Computed values

When F on O's site next to a vacancy of O in α-quartz SiO2 (P3221) (net spin 0 μB at charge +3 and 1 μB at charge +2, in a metastable form at charge +3) is calculated with HSE06 hybrid DFT (remark: one charge is never the lowest (negative U); the pair isn't bound at some charges; an unsure charge correction; such values missed their lab check), the E_rel (q = +3, from the q = +2 geometry) is 2.38 eV and the E_rel (q = +2, from the q = +3 geometry) is 3.23 eV.